First-principles data

Formula, Case, Theory, Remark, Result
"missing O atom with 2 Cl atoms added, near the boundary of amorphous SiO₂ on amorphous InGaZnO₄", "within non-crystalline InGaZnO₄, 1.3 Å from interface no. 1", HISS, one site in one model; a lower structure may be missing; includes a wider rearrangement of the stack; not checked against measurements, "DFT reaction energy of passivation against Cl₂ molecules, EF at mid-gap in amorphous InGaZnO₄ (negative values exothermic) 0.35 eV; passivation reaction energy using 2 HCl as the source and giving off H₂ (negative for exothermic), with EF at mid-gap of amorphous InGaZnO₄ 2.39 eV"
Ga dangling bond with three As back-bonds plus an added Cl atom near the interface between HfO₂ and GaAs(110), "0.9 Å into GaAs from interface 2, the lower-side (110) GaAs–HfO₂ interface", HISS, "one site in one model; the site was built around H, so may be tight; a lower structure may be missing; the passivant also bonds to other atoms; not checked against measurements", "ΔE(passivation) with Cl₂ molecules as the source or sink of atoms, for εF at midgap in GaAs (negative values exothermic) -2.02 eV; passivation reaction energy (negative if exothermic) from HCl, releasing 1/2 H₂, Fermi level at mid-gap of GaAs -1.00 eV"